First-principles data

monoclinic Au$_{2}$SbSe (Cm) by r2SCAN → bulk modulus K 34 GPa